First-principles data

## Al2 As1 B2 P3 in P3m1
RPA@r2SCAN results
formation energy: -0.27 eV atom⁻¹

## Fe8Au in Immm, spins ferromagnetic
MS-PBEl results
net magnetic moment μ: 2.32 μB/atom

## Ni2AuIn in Pm-3m
HSE06 results
density of states within about 0.4 eV of the Fermi energy: 0.364 states/eV per atom

## Ni1 Pt6 Ru1 in I4/mmm
PBEsol results
density of states within about 0.2 eV of the Fermi energy: 1.527 states/eV per atom

## Ge1 Pu1 in Pnma, (100)-plane biaxial strain: +1.5%, cell clamped out of plane
PBEsol results
density of states within about 0.2 eV of the Fermi energy: 3.055 states/eV per atom
spin polarisation near the Fermi level: 88.90 %
largest atomic spin magnetic moment: 5.058 μ_B
mean in-plane stress (negative in compression): 2.149 GPa

## Bi2 F8 Fe1 in C2/m
PET-OMat-S (machine-learned potential) results
bulk elastic modulus: 55 GPa

## La2Sc4Bi2S in Cm
LDA results
remark: doubtful: it includes the strain energy of another functional's geometry
formation energy: -0.83 eV atom⁻¹

## Se3 Zr1 in P21/m, +1.6% uniaxial deformation along [001]
GFN1-xTB (tight binding) results
remark: doubtful: it relaxed to a cell whose proportions differ from the given one's by over 8%
energy difference ΔE with respect to the unstrained lattice: 0.723 meV atom⁻¹
σ_uniaxial (tensile > 0): 0.620 GPa